Relaxed structures from a DFT study of the reaction SiH3N(CH3)2* → N(CH3)2* + SiH3* on Si-terminated tetragonal MoSi2(112) precovered with 8.1 Cl per nm²

They can include metastable forms and reference structures, such as a clean host or a free molecule. Learned potentials proposed many of the starting structures, and made any amorphous part.

A slab (Cl10Mo24Si60), relaxed in rev-vdW-DF2 with the first 48 atoms held:
94
Lattice="12.8556 0 0 -3.222 9.6417 0 0 0 25" pbc="T T F"
Si 3.178 3.18 6
Si 9.606 3.18 6
Si -0.039 6.394 6
Si 6.389 6.394 6
Si 3.172 9.608 6
Si 9.6 9.608 6
Si 5.609 2.397 6.673
Si 12.036 2.397 6.673
Si 2.392 5.611 6.673
Si 8.82 5.611 6.673
Si -0.825 8.825 6.673
Si 5.603 8.825 6.673
Mo 1.581 1.583 7.321
Mo 8.009 1.583 7.321
Mo 4.793 4.797 7.321
Mo 11.22 4.797 7.321
Mo 1.576 8.011 7.321
Mo 8.004 8.011 7.321
Si 3.982 0.769 7.968
Si 10.41 0.769 7.968
Si 0.765 3.983 7.968
Si 7.193 3.983 7.968
Si 3.977 7.197 7.968
Si 10.404 7.197 7.968
Si 3.196 3.199 8.641
Si 9.624 3.199 8.641
Si -0.02 6.413 8.641
Si 6.407 6.413 8.641
Si 3.191 9.627 8.641
Si 9.619 9.627 8.641
Mo 5.597 2.385 9.289
Mo 12.024 2.385 9.289
Mo 2.38 5.599 9.289
Mo 8.808 5.599 9.289
Mo -0.836 8.813 9.289
Mo 5.591 8.813 9.289
Si 1.57 1.571 9.937
Si 7.997 1.571 9.937
Si 4.781 4.785 9.937
Si 11.209 4.785 9.937
Si 1.564 7.999 9.937
Si 7.992 7.999 9.937
Si 4 0.787 10.609
Si 10.428 0.787 10.609
Si 0.784 4.001 10.609
Si 7.212 4.001 10.609
Si 3.995 7.215 10.609
Si 10.423 7.215 10.609
Mo 3.177 9.616 11.228
Mo 9.619 9.61 11.242
Mo 3.193 3.175 11.259
Mo 9.619 3.198 11.301
Mo -0.035 6.405 11.251
Mo 6.383 6.393 11.252
Si 8.777 5.665 11.821
Si 5.592 2.373 11.944
Si 12.047 2.406 11.853
Si 2.386 5.613 11.867
Si -0.812 8.8 11.884
Si 5.591 8.797 12.003
Si 1.608 8.028 12.548
Si 8.108 1.51 12.562
Si 1.633 1.545 12.682
Si -1.538 4.816 12.688
Si 4.796 4.782 12.68
Si 8.018 8.018 12.694
Mo 0.815 4.024 13.149
Mo 4.033 0.714 13.194
Mo 10.534 0.82 13.184
Mo 7.236 4 13.21
Mo 3.978 7.217 13.177
Mo -2.425 7.259 13.21
Si 3.139 3.416 13.794
Si 6.475 6.423 13.827
Si -3.144 9.581 13.776
Si 9.656 3.022 13.865
Si 9.275 5.245 14.16
Si -0.425 2.247 14.303
Si 6.568 1.775 14.385
Si -0.097 6.165 14.357
Si 2.79 9.123 14.403
Si 2.436 5.726 14.534
Si -0.521 8.571 14.462
Si 5.218 7.953 15.152
Cl 9.732 0.037 15.443
Cl 3.655 2.08 15.396
Cl 6.39 4.841 15.494
Cl 9.36 6.724 15.683
Cl -0.636 5.461 16.301
Cl 2.222 8.753 16.41
Cl 7.015 2.007 16.45
Cl -1.097 8.964 16.456
Cl 2.68 5.263 16.56
Cl 5.229 7.45 17.147
